Calculated properties

PET-OMat-S (machine-learned potential) predicts that Pt4AuNi5 (P4/mmm) has a mean atomic volume of 13.5 A^3/atom. rVV10+SOC predicts that Pb$_2$SrTe$_3$ (P$\bar{3}$m1) has a Debye temperature from elastic wave velocities of 176.4 K.